[Meep, on r2SCAN] MgZnSi in Cmmm: extinction ratio of the wire grid at 365 nm = 33.9 dB, wire-grid polarizer transmittance at 365 nm = 70 %